First-principles data

Formula	Theory	Remark	Mg-As distance to the leaving ligand in the reactant [Å]	Total Wiberg-Mayer bond order to the leaving ligand	Bader charge on the leaving ligand in the reactant [e]	Electronic dissociation energy to unrelaxed fragments [kJ/mol]
gas-phase reaction MgCp2(AsH3) → MgCp2 + AsH3	PBE0-D3(BJ)	a ligand is only loosely held	5.605	0.00	-0.01	12